Computed values

Crystal & Symmetry & Method & Formation energy [eV/atom] \\
\hline
ordered Hf₀.₂₅Zr₀.₇₅O₂ & P1 & DFT (PBEsol) & -3.5 \\
Al₄BAs₄Sb & R3m & SevenNet-0 (machine-learned potential) & -0.2 \\